Calculated properties

HfSeS4 (#10)
functional: HSE06+D3
bulk modulus: 30 GPa

HgCdTl4Si2Te8 (#111)
functional: evGW0@r2SCAN
computed smallest direct gap: 1.453 eV
median energy of the optical transitions: 4.181 eV

Ge4SSe6Te (#156)
functional: rVV10
density of states within about 0.4 eV of the Fermi level: 0.445 states/eV per atom

RuCo2Ir2ZnGa2 (P4mm)
functional: PBEsol+DMFT
largest lasting moment of a d shell in the paramagnet: 0.803 μB
largest instantaneous moment of a d shell: 1.694 μB
mass enhancement of the quasiparticles: 2.205

YMg2SbO6 (#146)
functional: r²SCAN
bulk modulus: 152 GPa

KVN2 (Fd-3m)
functional: HSE
lowest optical phonon at the zone centre (negative if imaginary): -133.4 cm⁻¹

Mo3ZrHf2N6 (#189)
functional: MS-B86bl
density of states within about 0.4 eV of the Fermi level: 0.273 states/eV per atom

Zn2CoGe (#194)
functional: vdW-DF-C09
computed band gap: 0.00 eV